Simulation summary

When L12 Pt3Ge (space group Pm-3m) is calculated with DFT-r2SCAN, the shear modulus is 52 GPa and the Young's modulus is 146 GPa.
We ran DFT-r2SCAN on the (10-11) surface of Sm2Rh3Ge (samarium rhodium germanide) (space group R-3m, rhombohedral) and found that its work function is 3.1 eV.
We ran DFT-r2SCAN on the (010) surface of LaPd intermetallic (space group Cmcm, orthorhombic) and found that its surface energy is 0.8 J/m2.
We ran DFT-r2SCAN on PrHgTl intermetallic (space group P6_3/mmc, hexagonal) and found that its formation energy is -0.5 eV/atom.
We ran DFT-r2SCAN on the (100) surface of Ta4NiB (tantalum nickel boride) (space group P4/nbm, tetragonal) (spin-unpolarized) and found that its surface energy is 3.2 J/m2.
When lacunar spinel GaNb4S8 is calculated with DFT-r2SCAN, the magnetic moment is 0.0 μB/atom.
We ran BEEF-vdW, on RPBE's structures on the (51-1) surface of Ag2Au8In (space group C2/m) (slab: large) and found that its adsorption energy of COOH by BEEF-vdW is 0.01 eV, its adsorption energy of HCOO by BEEF-vdW is -0.57 eV and its adsorption energy of COOH less that of HCOO by BEEF-vdW is 0.58 eV.
We ran DFT-r2SCAN on Ca3Al3N5 (calcium aluminum nitride) (space group P-1, triclinic) and found that its magnetic moment is 0.0 μB/atom.
When V16AsSe15 (space group Cm, monoclinic) is calculated with DFT-r2SCAN, the magnetic moment is 0.0 μB/atom.
When LiBC4N4 (space group P-43m) is calculated with DFT-PBEsol, the shear modulus is 6 GPa and the Young's modulus is 16 GPa.
We ran DFT-r2SCAN on Sc3Rh4Cu intermetallic (space group R-3m, rhombohedral) and found that its spin polarisation of the current, negative for the minority spin is 0.00 %, its lowest plasma frequency of any direction is 3.88 eV, its highest plasma frequency of any direction is 4.14 eV, its resistivity times mean free path is 15.9 10⁻¹⁶ Ω m², its resistivity times mean free path, along the best axis is 15.8 10⁻¹⁶ Ω m² and its resistivity times mean free path, along the worst axis is 16.1 10⁻¹⁶ Ω m².
When Pd2S (palladium sulfide) (space group Cmcm, orthorhombic) is calculated with DFT-r2SCAN, the magnetic moment is 0.0 μB/atom.
We ran DFT-r2SCAN on Tc3Mn4Ga2 intermetallic (space group P-1, triclinic) and found that its bulk modulus is 147 GPa.
We ran DFT-r2SCAN on orthorhombic MnCoSi (space group Pnma) and found that its elongation of the equilibrium shape is 1.11, its flatness of the equilibrium shape is 1.057, its share of the equilibrium shape on its main form of face is 29 %, its mean surface energy of the equilibrium shape is 2.04 J/m², its formation energy of a 5 nm particle is -0.265 eV per atom and its sphericity of the equilibrium shape is 0.95.
We ran DFT-r2SCAN on CaAg7Cd4Ge4S16 (space group P1) and found that its density is 4.50 g/cm³, its energy above competing phases is 61 meV/atom, its cohesive energy is 3.31 eV/atom and its states at Fermi level is 0.16 per eV per atom.
When Zn4TeSe3 (space group I-42m) is calculated with r2SCAN+rVV10, the formation energy is -0.7 eV/atom.
When YMn2B6 (yttrium manganese boride) (space group Immm, orthorhombic) is calculated with DFT-r2SCAN, the density is 5.34 g/cm³, the energy above competing phases is 5 meV/atom, the cohesive energy is 5.87 eV/atom and the states at Fermi level is 0.19 per eV per atom.
When trirutile Cr2TeO6 is calculated with r2SCAN+U, the elongation of the equilibrium shape is 1.18, the flatness of the equilibrium shape is 1, the mean surface energy of the equilibrium shape is 1.52 J/m² and the formation energy of a 5 nm particle is -1.777 eV per atom.
We ran DFT-r2SCAN on the (110) surface of Cu3AsS4 (space group P-43m, cubic) and found that its work function is 5.4 eV.
We ran the study of a defect (r2SCAN+rVV10, against HSE06's band edges) on an O_i center in WSe2 (tungsten selenide) (space group P6_3/mmc, hexagonal) and found that its defect's formation energy in mid-gap, under the growth that favours it is 2.18 eV and its interstitial's formation energy in mid-gap, from its element is -0.32 eV.
When Sc5Bi4Se (space group R-3m) is calculated with r2SCAN+rVV10, the volume is 25 Å³/atom.
We ran DFT-r2SCAN on double perovskite Ca2NiWO6 and found that its shear modulus is 79 GPa and its Young's modulus is 204 GPa.
When YCuSi2 (yttrium copper silicide) (space group Cmcm, orthorhombic) is calculated with DFT-r2SCAN, the volume is 17 Å³/atom.
We ran vdW-DF3-opt2 on Na2AsSe2S (space group C2/m, monoclinic) and found that its magnetic moment is 0.0 μB/atom.
We ran DFT-r2SCAN on a Va_S^{0} center in CuPtAsS2 (space group Cmc2_1, orthorhombic) (under sulfur-rich conditions) and found that its formation energy is 2.1 eV.
We ran DFT-r2SCAN on the (01-1) surface of Mn6Ga29 (space group P-1) (remark: on the first side of (01−1), C next to Ga and Mn, H to Mn) and found that its energy of CH4's fragments side by side in r2SCAN is 0.25 eV.
We ran DFT-r2SCAN on a Va_Mg^{0} center in Mg3Ir2In2 intermetallic (space group P6_3/mmc, hexagonal) and found that its change of the net moment by a vacancy is 0.00 μB.
When Sc8As4Se3 (space group C2/m, monoclinic) is calculated with DFT-r2SCAN, the volume is 21 Å³/atom.
When Zr4NbN4 (zirconium niobium nitride) (space group I4/m, tetragonal) is calculated with r2SCAN, with the LDA for the positron, the positron lifetime in the perfect crystal is 137 ps.
When ZnCo3Fe8O16 (zinc cobalt iron oxide) (space group P1, triclinic) is calculated with r2SCAN+U, the magnetic moment is 0.7 μB/atom.
We ran DFT-r2SCAN on GaSiO3 (space group P-31m, trigonal) and found that its magnetic moment is 0.0 μB/atom.
When W as a dilute alloying solute in Mo2C (molybdenum carbide) (space group P-31m, trigonal) is calculated with DFT-r2SCAN, the heat of solution of W is 0.11 eV, the heat of solution of W at saturation is 0.15 eV and the change of volume by one atom of W is 0.1 Å³.